First-principles data

NdKTeSe in R3m, (11-20)-oriented surface
functional: r2SCAN+rVV10
γ_surf: 0.68 J/m²

AlGaCu2O4 in Pbcn
functional: HSE06 hybrid DFT
formation energy from the elements: -1.80 eV/atom

GaRu2Er3Ge2 in Cmcm
functional: r2SCAN meta-GGA
compression modulus: 107 GPa

Sr16Au2Zr3Ti11O48 in P1
functional: G₀W₀@r2SCAN, before the exciton
calculated G₀W₀ quasiparticle gap (excitonic effects neglected): 2.11 eV

Zr3MgCeN6 in P2_1/m
functional: r2SCAN meta-GGA
compression modulus: 203 GPa

PtCa8Ge15O40 in Pm
functional: r2SCANh
calculated band-gap energy (incl. SOC): 2.74 eV
volumetric mass density: 5.40 g/cc
energy relative to competing phases: 23 meV per atom

BeZnSe2 in Pmn2_1, (100)-oriented surface
functional: r2SCAN meta-GGA
ionisation energy: 6.13 eV

SnTiRh2 in I4/mmm
functional: r2SCAN meta-GGA
volume per atom: 15.5 Å3/atom